First-principles data

single Cu adatom on the Mo(110) surface whose outermost layer is one-quarter Ni / r²SCAN+rVV10 (remark: the program warned about an electronic state; the added element's arrangement is assumed) / dTS(ad–Mo), shortest, lowest-barrier hop: 2.46 Å / hTS of the easiest hop (zero at the clean surface's outermost atom): 2.00 Å / Bader charge at the transition state of the lowest-barrier hop: -0.25 e / unsigned Hirshfeld spin moment of the adatom in the transition state for the easiest hop: 0.00 μB